First-principles data

zirconium mononitride (Fm-3m), lanthanum impurity atoms dissolved, chemical potentials bounded by the elemental phases or spontaneous vacancy formation, competing compounds not considered / optB86b-vdW on r2SCAN geometries (remark: the same calculation in r2SCAN missed its lab check) / activation energy for Zr-vacancy-mediated diffusion at equilibrium under Zr-rich conditions, referenced to the most stable site 7.02 eV / equilibrium activation energy Q for diffusion via Zr vacancies in the N-rich limit, measured from its lowest-energy site 4.20 eV